Compound	Space group	Theory	Remark	net magnetization [Bohr magnetons per atom]	experiment
Cu2RhSc	P2/m, monoclinic	DFT-r2SCAN	-	0.0	-
Ga2V2S5	R-3m	DFT-r2SCAN	-	0.0	-
Ge2O	Immm	r²SCAN+U	-	0.0	-
Os2Ru2Ti3Sb2	R-3m, rhombohedral	DFT-r2SCAN	-	0.0	-
Re3N4	I-43d, cubic	DFT-r2SCAN	-	0.0	-
Ti2CO2	Pnnm, orthorhombic	r²SCAN+rVV10	-	0.0	-
MoTiNiO6	P-421m, tetragonal	r²SCAN+U	the magnetic order is undecided	0.2	-
Mn3Ga	Pm-3m	DFT-r2SCAN	the magnetic order is undecided	0.0	Mn3Ga (tetragonal D0_22, I4/mmm): saturation moment per atom = 0.25 μB (approximate value)
KNaNdTaO5	P4/nmm	r²SCANh	4f moments left out	0.0	-
ZrNiN2	Pnma, orthorhombic	DFT-r2SCAN	-	0.0	-
Sc2InN2	R3m	DFT-r2SCAN	-	0.0	-
MoVI6	P42/m, tetragonal	r²SCAN+U+rVV10	-	0.0	-